Calculated properties

Compound & Symmetry & Case & Functional & Spin polarization P close to the Fermi level [%] & Maximum local spin moment [μ_B] \\
\hline
Fe2Pt3PdNi2 & Pmm2 & on the lattice of Fe2Co3PdNi2 & PBE & -49.98 & 2.916 \\